First-principles data

Compound	Symmetry	Case	Method	Remark	Result
orthorhombic TiSi2	Cmcm	Si-rich by 0.2 at.%	RPBE + transition-state theory with r2SCAN vibrations	the same calculation in r2SCAN missed its lab check on diffusion in compounds; leaves out a mechanism that could be faster; a lower path may exist	Arrhenius activation energy of the a-axis net-transport diffusion coefficient (not the tracer one) of Si at 300 °C 2.01 eV; log10 D_Si (cm²/s) at 100 °C, ∥ a, net transport, not tracer -27.2; log10 D_Si (cm²/s) at 300 °C, ∥ a, net transport, not tracer -17.8; log10 D_Si (cm²/s) at 400 °C, ∥ a, net transport, not tracer -15.1
bixbyite In2O3	-	vanadium-on-In substitution, 6-fold O-coordinated In site, mean distance 2.19 Å, total magnetic moment 1 μB for q = +1 and 2 μB for q = 0	DFT-r2SCAN	one charge would lose its carrier to a band; such barriers missed their lab check, and real ones can be far lower	classical barrier for electron capture at charge state +1 (configuration-coordinate diagram) 0.39 eV